First-principles data

| Formula | Space group | Functional | Shortest Pd–P bond length [Å] | Shortest Tb–P bond length [Å] |
|---|---|---|---|---|
| Tb3Pd7P4 | C2/m, no. 12 | DFT (r2SCAN) | 2.43 | 2.94 |